* Sc₄PdGa₃ (Pmm2, No. 25): r²SCAN mean atomic volume 19.3 Å³/atom
* Cu₄O(PO₄)₂ (Pnma, No. 62): r²SCAN CBM effective mass 4.00 m₀
* Ca2InRhO6 (P21/c): r²SCAN electron DOS mass m_de 3.9 m₀, conduction-band effective DOS at room temperature 1.9e+20 per cm³, splitting between the lowest CB and the next like-spin CB 0.02 eV, effective mass of holes 4.4 m₀, valence-band density-of-states effective mass 6.2 m₀, N_v at room temperature 3.9e+20 per cm³
* PtAsS (P213): r²SCAN heat of formation -0.45 eV atom⁻¹